crystal & space group & case & functional & remark & result \\
\hline
tetragonal Cu$_4$YP$_2$ & P4$_2$/mnm & - & HISS & - & density of states within about 0.4 eV of the Fermi energy 0.203 states/eV per atom \\
La2Ni9Si & Cmmm & neutral Ni vacancy (site 2 of 4), 36-atom cell & DFT-PBEsol & - & density of states within about 0.4 eV of the Fermi energy 0.932 states/eV per atom \\
tetragonal Al$_2$ZnCu$_4$Sc & P4/mmm & neutral Cu on the Sc site, supercell of 32 atoms & DFT (r2SCAN) & - & density of states within about 0.4 eV of the Fermi energy 0.332 states/eV per atom \\
trigonal ordered NbWS$_{2.5}$Te$_{1.5}$ & P3m1 & - & HISS & - & density of states within about 0.4 eV of the Fermi energy 0.360 states/eV per atom \\
tetragonal Nb$_2$Ti$_2$CN$_3$ & P4mm & - & SCAN+rVV10 & - & density of states within about 0.4 eV of the Fermi energy 0.424 states/eV per atom \\
tetragonal AuZr$_4$Ge & P4/mcc & Al replacing Ge, 1 out of 4 & DFT (r2SCAN) & - & density of states within about 0.4 eV of the Fermi energy 0.947 states/eV per atom \\
rhombohedral AlCu$_4$Ag$_2$ & R3m & - & DFT-PBEsol & - & density of states within about 0.4 eV of the Fermi energy 0.301 states/eV per atom \\
tetragonal ordered Hf$_{0.5}$Zr$_{0.5}$GeAs & P4mm & neutral Xe in an interstitial position, supercell of 24 atoms & hybrid DFT (HSE06) & - & density of states within about 0.4 eV of the Fermi energy 0.227 states/eV per atom \\
orthorhombic Cu$_2$NiSc$_3$ & Cmmm & neutral Sc on the Ni site, supercell of 24 atoms & DFT-PBEsol & - & density of states within about 0.4 eV of the Fermi energy 0.861 states/eV per atom \\
orthorhombic AgRh$_4$La$_2$As$_3$ & C222 & Pt replacing Rh (site 2 of 3), 1 out of 12 & r2SCAN+SOC & - & density of states within about 0.4 eV of the Fermi energy 0.548 states/eV per atom \\
Zr2TiC3 & I4/mmm & W substituting for Ti, 1 in 5 & SG4 & - & density of states within about 0.4 eV of the Fermi energy 0.212 states/eV per atom \\
Sr2Ni4AlGe3 & P-4m2 & - & DFT-PBEsol & - & density of states within about 0.4 eV of the Fermi energy 0.685 states/eV per atom \\
monoclinic Ni$_2$Pt$_3$Fe$_7$ & P2/m & Mo replacing Fe (site 4 of 5), 1 out of 14 & DFT-PBEsol & - & density of states within about 0.4 eV of the Fermi energy 0.960 states/eV per atom; near-E$_F$ spin polarization -32.69 %; net spin magnetisation per cell 37.23 μB; maximum spin magnetic moment on a single atom 2.765 μB \\
tetragonal YLa$_2$Sb$_2$ & P4/mbm & Si replacing Sb, 1 out of 16 & DFT-PBEsol & - & density of states within about 0.4 eV of the Fermi energy 0.884 states/eV per atom \\
rhombohedral Cr$_3$Ti$_2$Hf$_2$N$_7$ & R3m & C replacing N (site 6 of 7), x_C = 14.3% & r2SCAN+rVV10 & doubtful & density of states within about 0.4 eV of the Fermi energy 0.259 states/eV per atom; near-E$_F$ spin polarization -35.40 %; net spin magnetisation per cell 6.257 μB; maximum spin magnetic moment on a single atom 2.324 μB \\
Hf4Zr2C5 & R-3m & Sc substituting for Hf (site 1 of 2), 1 in 12 & hybrid DFT (HSE06) & - & density of states within about 0.4 eV of the Fermi energy 0.255 states/eV per atom \\
trigonal ordered PdTe$_{1.25}$S$_{0.75}$ & P3m1 & neutral Te vacancy defect (site 2 of 5), supercell of 36 atoms & hybrid DFT (HSE06) & - & density of states within about 0.4 eV of the Fermi energy 0.300 states/eV per atom \\
A15 SnV$_3$ & - & Sb replacing Sn, 1 out of 8 & hybrid DFT (HSE06) & - & density of states within about 0.4 eV of the Fermi energy 0.801 states/eV per atom \\
orthorhombic ZnPt$_2$RhO$_6$ & Cmmm & Se replacing O (4-fold site), 1 out of 18 & hybrid DFT (HSE06) & - & density of states within about 0.4 eV of the Fermi energy 0.009 states/eV per atom; net spin magnetisation per cell 1 μB; maximum spin magnetic moment on a single atom 0.698 μB \\
C15 Laves phase V$_2$Ta & - & Mg replacing vanadium, 1 out of 16 & r2SCAN+rVV10 & - & density of states within about 0.4 eV of the Fermi energy 1.054 states/eV per atom \\
orthorhombic PtRh$_2$Mg$_5$ & Pbam & - & optPBE-vdW & - & density of states within about 0.4 eV of the Fermi energy 0.410 states/eV per atom \\
tetragonal ZnPd$_6$Mo & P4/mmm & neutral Mo on the Zn site, supercell of 32 atoms & DFT (r2SCAN) & - & density of states within about 0.4 eV of the Fermi energy 0.765 states/eV per atom \\
Th2Al2C3 & Pnnm & - & TM & - & density of states within about 0.4 eV of the Fermi energy 0.175 states/eV per atom \\
monoclinic InRhLa$_4$ & C2/c & Hg replacing In, 1 out of 4 & hybrid DFT (HSE06) & - & density of states within about 0.4 eV of the Fermi energy 0.799 states/eV per atom \\
La3W2N6 & I4/mmm & - & DFT (r2SCAN) & - & density of states within about 0.4 eV of the Fermi energy 0.347 states/eV per atom \\
tetragonal Ni$_{14}$MoNb & P4/mmm & - & DFT-PBEsol & - & density of states within about 0.4 eV of the Fermi energy 1.387 states/eV per atom; near-E$_F$ spin polarization -20.12 %; maximum spin magnetic moment on a single atom 0.430 μB \\
tetragonal SnZn$_4$Au$_3$Sr$_2$ & P-4m2 & - & r2SCAN+D3(BJ)+SOC & - & density of states within about 0.4 eV of the Fermi energy 0.408 states/eV per atom \\
orthorhombic AuNi$_2$La$_2$ & Cmmm & Ba replacing La, x_Ba = 12.5% & DFT-PBEsol & - & density of states within about 0.4 eV of the Fermi energy 0.747 states/eV per atom \\
hexagonal PdTi$_2$N & P6$_3$/mmc & neutral Pd interstitial, supercell of 32 atoms & hybrid DFT (HSE06) & - & density of states within about 0.4 eV of the Fermi energy 0.523 states/eV per atom \\
hexagonal MnZr$_2$Hf$_6$ & P-62m & Ta replacing Zr, 1 out of 6 & OFR2 & - & density of states within about 0.4 eV of the Fermi energy 1.129 states/eV per atom \\
cubic ZnLa$_2$Ge & Fm-3m & - & r2SCAN+D3(BJ) & - & density of states within about 0.4 eV of the Fermi energy 0.652 states/eV per atom \\
cubic GaPd$_2$Mg & Fm-3m & - & WC & - & density of states within about 0.4 eV of the Fermi energy 0.399 states/eV per atom \\